Formula  Space group  System  Theory  Remark  Result
organosilicate glass (SiCOH) with one methyl group to three Si (modelled as Si30C10O55H30)  -  reaction Si-CH3 + H2O → Si-OH + CH4 of one molecule with one Si-CH3 bond, at one 1.83 Å bond picked for a low transition state, with the attacked Si bonded to 3 O and 1 C, and the leaving C to 3 H and 1 Si at angles of 109°, 111° and 113° to the bond  r²SCAN on r²SCAN+rVV10 geometries  the same calculation in r2SCAN+rVV10 missed its lab check on reaction energies; the glass is a bond-switching model  reaction energy (relative to the gas-phase molecule and pristine glass, by-product in the gas phase, negative if exothermic) -1.33 eV
MeCHO adsorbed on α-cristobalite SiO2(101) with 4.9 single silanols per nm²  -  coverage 0.61 per nm², reacted: C2H5O2 (with OH from the surface, on Si)  ωB97M-V//r²SCAN+rVV10  the same calculation in r2SCAN+rVV10 missed its lab check; other products may be lower  adsorption energy with surface reaction, referenced to the gas-phase molecule (exothermic negative) -0.88 eV
Σ = 11 (113) symmetrical [1-10] tilt boundary in f.c.c. iridium  -  -  PBEsol + spin-orbit coupling + Landauer transport  the same calculation in r2SCAN missed its lab check  resistance-area product 0.331 fΩ m²; mean reflection coefficient for electrons 39.1 %; ballistic Landauer conductance per unit area 1.181 ×10¹⁵ S/m²
N on O's site in amorphous InGaZnO4 of low density (5.53 g/cm³)  -  at an O site originally bonded to Zn at 1.98 Å, In at 2.15 Å, In at 2.40 Å, In at 2.40 Å  DFT-HSE06  a learned potential made the glass; not checked against measurements, and a related check on crystals missed; a single hole may be bound too weakly; one site in one model  effective correlation energy U -0.62 eV
gas-phase dissociative ionization e⁻ + MoEtCl → MoEt⁺ (rearranged) + Cl + 2 e⁻  -  -  r²SCAN-D4//ωB97X-D3(BJ)  not checked against measurements  0 K thermochemical threshold energy 11.17 eV
isolated neutral Nb–Os atom pair  -  lowest electronic state obtained, classical binary collision, repulsive part of the potential only, energy in the centre-of-mass frame  scalar-relativistic LDA  not checked against measurements  transport cross section at 100 eV 4.63 Å²; transport cross section at 300 eV 3.21 Å²; transport cross section at 1000 eV 1.93 Å²; transport cross section at 3000 eV 1.08 Å²
2H-MoS$_{2}$  -  hydrogen on the sulfur site (HS)  G0W0@r²SCAN + r²SCAN+rVV10 relaxation energies  not converged with the cell's size; not checked against measurements  donor level (+/0) above E$_{v}$ 0.22 eV
non-crystalline In–Ga–Zn oxide with [In]:[Ga]:[Zn] = 1:1:2  -  In atom (bonded to 4 O and 1 H; to 4 O without the defect; 1.93 Å from the defect) at interstitial H (charge -1; as H on metal; nearest metals Zn at 1.8 Å, In at 1.9 Å, Zn at 2.9 Å, Ga at 3.0 Å and Zn at 3.2 Å)  HSE06 on r²SCAN geometries  such values missed their lab check, which had only other elements; a learned potential made the glass; usually not the lowest form at this charge  ¹¹⁵In nuclear quadrupole coupling constant (C_Q) 148 MHz
gaseous BMe2Et  -  name: ethyldimethylborane  binary-encounter-Bethe (BEB) theory on Hartree-Fock orbitals with an ωB97M-V threshold  not checked against measurements  ⟨σ$_{ion}$ v⟩ for Maxwellian electrons at kT_e = 2 eV 1.9e-16 m³/s; ⟨σ$_{ion}$ v⟩ for Maxwellian electrons at kT_e = 3 eV 1.9e-15 m³/s; ⟨σ$_{ion}$ v⟩ for Maxwellian electrons at kT_e = 5 eV 1.5e-14 m³/s; ⟨σ$_{ion}$ v⟩ for Maxwellian electrons at kT_e = 10 eV 8.6e-14 m³/s
anatase-type TiO$_{2}$  -  (001) film clamped to the lattice of CaRuO3, space group I41/amd, the ideal anatase cell's axes a ≤ b  DFT-PBEsol  the same calculation in PBEsol on the r2SCAN+rVV10 structure missed its lab check  electronic dielectric constant along a 6.88; high-frequency dielectric constant along b 6.88; electronic (ion-clamped) permittivity along c 6.35
SiH$_{2}$CH$_{3}$* dissociation into CH$_{3}$* and SiH$_{2}$* on Ru(0001)  -  -  RPBE//rev-vdW-DF2  a bond is so stretched that an adsorbate may be little more than its pieces; the barrier may be far too high, as the path may not begin at the reactant's lowest pose  forward activation barrier from the adsorbed reactant 1.26 eV
the reaction AlH2(EtCp)* → AlH(EtCp)* + H* on Al/Ni-terminated NiAl(110)  -  -  RPBE//rev-vdW-DF2  this method puts whole depositions too far uphill  reaction energy for separately adsorbed reactants and products -0.04 eV
a 2-atom Ag cluster on bare NiSi(010), in the setting Pnma, whose b is the shortest axis  -  lowest form found, including any reaction with the surface  r²SCAN+rVV10  this method missed its lab check; may include a change of the surface itself; it reacts with the surface, and a lower structure may well be missing; the thin slab distorts; the surface is metastable, as it has a lower form  binding energy per atom relative to isolated adatoms (positive = bound) 0.03 eV; energy per atom above the bulk-metal reference 0.02 eV; cohesive energy per atom of the adsorbed cluster, including its bonding to the surface, vs. free atoms (positive = bound) 3.15 eV
β-Si$_{3}$N$_{4}$  -  vanadium on the silicon site, total magnetic moment 1 μB for q = 0 and 2 μB for q = -1  DD-r²SCAN  such values missed their lab check  photoluminescence linewidth at 0 K for recombination of a conduction-band electron with the defect in charge state 0 0.64 eV; emission bandwidth at 0 K for hole capture by a center of charge -1 0.62 eV
buckled-dimer p(2×2) phase of the clean (100) face of silicon  -  reaction PH2(tBu) → PH2* + tBu* (PH2(tBu) = (tert-butyl)phosphine), surface cell area 1.18 nm², p = 10 Pa  transition-state theory on rev-vdW-DF2//r²SCAN+rVV10  this method missed its lab check on sticking probabilities; a higher saddle may lie on the way; a lower path may exist; with estimated vibrations  log10(k/s⁻¹) from the adsorbed state at 250 °C -0.7
self-standing TiO$_{2}$(210) film of 3 cationic layers derived from the bulk brookite structure  -  bare slab, Miller indices for a 9.2 × 5.4 × 5.1 Å cell  LDA on r²SCAN+rVV10 geometries  not checked against measurements  surface energy (mean of both faces) 0.94 J m-2; magnitude of the vacuum potential step across the slab 0.00 eV
Heusler LaAg$_{2}$In  -  r2SCAN lattice parameters and atomic positions  HSE06 + Boltzmann transport with a constant relaxation time  the same calculation in r2SCAN missed its lab check on Hall coefficients for a constant mean free path; the lattice has imaginary phonons at 295 K in one or more functionals  normal Hall coefficient at 295 K (low field, negative for n-type conduction) 0.237 ×10⁻¹⁰ m³/C
HCN* → CH* + N* on Co/Si-terminated CoSi$_{2}$(110)  -  -  rev-vdW-DF2  -  length of the breaking C-N bond in the transition state 2.18 angstrom; magnitude of the imaginary vibrational wavenumber at the saddle point, slab kept rigid 248 cm-1; Bader charge on the adsorbate in the transition state (net) -2.61 e; ΔE$_{ZPE}$‡ for the forward reaction -0.06 eV
reaction Si(OH)(CH$_{3}$)$_{2}$(OSi(OH)$_{3}$) + HF = SiF(OH)(CH$_{3}$)$_{2}$ + Si(OH)$_{4}$ (aqueous, as written)  -  1 M undissociated species in pure water, implicit solvent only  LC-ωPBE-D3(BJ)/SMD//B3LYP-D4  checked against only a few measurements; the continuum hydrates HF too weakly  ΔG$_{rxn}$ at 25 °C -35.7 kJ/mol
bare (100) face of TiN  -  surface N atom (bonded to 4 Ti, and to Si of the adsorbate; 0.5 Å above the adsorbate-free surface's top heavy atom) beside intact adsorbed Si(nPr)Cl3, adsorption density 0.86 nm⁻²  RPBE ΔSCF on r²SCAN+rVV10 geometries  its lab check passed, but had no case like this; at best metastable, as a reacted form is lower; a bond of the surface opens  Fermi-referenced N 1s XPS binding energy calibrated to a single measured peak 397.29 eV; N 1s relative binding energy (substrate line set to zero) 0.07 eV
Mn adatom on free-standing graphene with a 21.8° tilt grain boundary of pentagon-heptagon pairs  -  where the adatom comes to rest  r²SCAN+rVV10  -  net Bader charge of Mn 0.67 e; shortest Mn–C interatomic distance 2.38 angstrom
Y$_{5}$Pt$_{3}$  P6$_{3}$/mcm  r2SCAN lattice parameters and atomic positions  LAK + Boltzmann transport with a constant mean free path  the same calculation in r2SCAN missed its lab check; the mean Hall coefficient's sign depends on the scattering that is assumed; so anisotropic that a polycrystal's value can lie far from the mean  ordinary Hall effect (OHE) coefficient in a weak a-axis magnetic field at 295 K (negative for electrons) -0.639 ×10⁻¹⁰ m³/C; low-field ordinary Hall coefficient R$_{H}$ at 295 K for B ∥ c 3.02 ×10⁻¹⁰ m³/C; orientation-averaged normal Hall coefficient at 295 K (low field, negative for n-type conduction) 0.580 ×10⁻¹⁰ m³/C
shorted metal-ferroelectric-metal structure of Pca2_1 Hf$_{0.5}$Zr$_{0.5}$O$_{2}$(001) with Ti-terminated TiN(111) as top and bottom electrodes  -  cation-ordered monodomain film of 10 cation layers, rocksalt TiN electrodes strained to the film lattice, sharp interfaces, P relative to cubic fluorite  PBEsol on r²SCAN+rVV10 geometries  not checked against measurements; the film became distorted at an interface  out-of-plane E-field in the film (negative if depolarizing) -1.4 MV/cm
hydrogen-covered silicon (001)-2×1 surface with its in-plane lattice parameter changed by −3.0%  -  neutral C atom on Si's site, cell cross-section 2.22 nm² parallel to the surface  r²SCAN+rVV10  this method missed its lab check  segregation energy from layer 9 to layer 6, negative if favorable -0.03 eV
β-Ga$_{2}$O$_{3}$  C2/m  nitrogen on the oxygen site (NO), charge 0, spin 1/2, on the O site with 3 Ga at a mean 1.87 Å, about Cs symmetry, nucleus: O with 3 Ga at 1.84 to 1.95 Å, 2.99 Å from the atom with the most spin, mean of 2 alike  DD-PBE0 on HSE06 geometries  -  ¹⁷O A$_{iso}$ -1.30 MHz; ¹⁷O axial hyperfine parameter b with A∥ = a + 2b -2.03 MHz; ¹⁷O nuclear quadrupole coupling e²Qq/h 5.22 MHz; spin-up minus spin-down electron count in the atom's Voronoi cell 0.009 electrons
(10-12) twinning boundary in the WC-type phase of MoP  -  -  LAK + Landauer transport  the same calculation in r2SCAN missed its lab check on pure metals' clean boundaries  resistance-area product 1.12 fΩ m²; mean reflection coefficient for electrons 44.3 %; ballistic Landauer conductance per unit area 0.3938 ×10¹⁵ S/m²
SrCd  Pm-3m  r2SCAN structure  PBEsol + Boltzmann transport with a constant mean free path  not checked against measurements  transverse orbital magnetoresistance Δρ/ρ at Bλ = 100 T nm (averaged over three axes) 1.5 %; transverse orbital magnetoresistance Δρ/ρ at Bλ = 1000 T nm (averaged over three axes) 34 %; longitudinal orbital MR ratio [ρ(B) − ρ(0)]/ρ(0) at Bℓ = 100 T nm, three-axis mean 0.54 %; longitudinal orbital MR ratio [ρ(B) − ρ(0)]/ρ(0) at Bℓ = 1000 T nm, three-axis mean 10 %
Sb-doped polar orthorhombic ZrO$_{2}$ (Pca2₁) with Sb on 12.5% of cation sites and charge-compensating vacancies on 3.12% of O sites  -  stress-free, one Zr$_{28}$Sb$_{4}$O$_{62}$ SQS, homogeneous ferroelectric reversal along the tetragonal-mediated path  r²SCAN+rVV10  -  V/N$_{cation}$ at the transition state 34.65 Å³; theoretical bandgap energy (at the transition state) 2.57 eV
gaseous AlCl2(NEt2)  -  name: dichloro(diethylamido)aluminium  ωB97M-V without VV10//ωB97X-D3(BJ)  -  magnitude of the dipole moment 2.44 D
Si_P in free-standing monolayer phosphorene  -  -  rev-vdW-DF2  depends on the cell's size; such values missed their lab check  donor level (+/0) above E$_{v}$ -0.20 eV; donor level (+/0) below E$_{c}$ 0.98 eV; absolute (+1/0) transition level (vacuum level = 0) -5.36 eV
non-crystalline In–Ga–Zn oxide with [In]:[Ga]:[Zn] = 5:1:3  -  O atom (bonded to 2 In and 2 Zn; 2.47 Å from the defect) at interstitial H (charge +1; as a hydroxyl; nearest metals Zn at 2.3 Å, In at 2.6 Å, In at 2.7 Å, In at 2.7 Å and Zn at 3.0 Å)  HSE06 on r²SCAN geometries  such values missed their lab check; a learned potential made the glass  nuclear quadrupole coupling constant C_Q of ¹⁷O 1.54 MHz
N-site vacancy defect within a 180° ferroelectric domain wall lying in the (21-30) plane of wurtzite AlN  -  kinked IDB*, kink spacing 2½ cells, migrating by kink motion, charge state +3, one defect per 82 Å² of wall  PBEsol on r²SCAN+rVV10 geometries  not checked against measurements; one structure has almost no gap; uncorrected for its images' field, which can attract the wall  ΔE‡ of the domain-wall step through the defect, easier direction 0.476 eV; ΔE‡ of the domain-wall step through the defect, harder direction 0.482 eV; overall energy barrier for the domain wall to pass the defect, easier direction 1.441 eV; overall activation energy for the domain wall to cross the defect, harder direction 1.885 eV